Computed values

compound; symmetry; case; functional; remark; result
trigonal Ge₂InSbTe₅; P3m1; -; rev-vdW-DF2; -; ΔH_f -0.1 eV per atom
orthorhombic Pd₂CuSn; Pmm2; -; vdW-DF-cx; -; DOS within ~0.2 eV of E_F 0.415 states/eV per atom
ordered W₀.₅Mo₀.₅O₃; -; 2D form, biaxial strain ε_∥ = +2%; DFT-r2SCAN; doubtful; E_vac − E_CBM 7.4 eV
Hf2TiO6; Immm; -; DFT-PBEsol; -; wavenumber of the lowest-lying optical phonon at the Brillouin zone centre (negative if imaginary) -191.2 cm^-1
rhombohedral TlAuNP; R3m; under 3 GPa; DFT-PBEsol; doubtful; mean Fermi velocity ⟨v_F⟩ 5.682 10⁵ m/s
MoSTe; R3m; -; HSE06@PBE; -; computed minimum vertical band gap 1.922 eV
Mg5In2; C2/m; +3% biaxial strain in the (100) plane; DFT-PBEsol; -; average volume per atom 23 Å³/atom
Mn₂P₂S₃Te₃; -; 2D form, biaxial strain ε_∥ = +4%; DFT-PBEsol; -; "mean nearest-neighbor separation 2.342 Å; vertical distance between the top and bottom atoms 3.134 Å; d_min(Mn–first shell) 2.584 Å; longest Mn bond length in the first coordination shell 2.804 Å"
orthorhombic TaWMo₂S₈; Imm2; -; PBE+D3(BJ); -; DOS within ~0.4 eV of E_F 0.218 states/eV per atom
orthorhombic InBPAs; Pmm2; -; DFT-PBE; -; ΔH_f 0.1 eV per atom
orthorhombic TiSiO₄; Cmmm; -; DFT (LDA); without LO-TO splitting; top zone-centre optical mode 868 cm^-1
ZrHfP₂Cl₂; -; 2D form; DFT-HSE06; -; computed electronic band gap 2.9 eV